compound  space group  method  per-atom electron population of the occupied Ce(5d) states  per-atom electron population of the occupied Ce(4f) states  normalized first moment of the occupied Ce 4f projected density of states about the VBM [eV]  per-atom electron population of the occupied Se(4p) states  normalized first moment of the occupied Se 4p projected density of states about the VBM [eV]
Tl2Pb3CeSe6  C2/m  r2SCAN+rVV10  2.1  1.0  -1.00  4.5  -2.12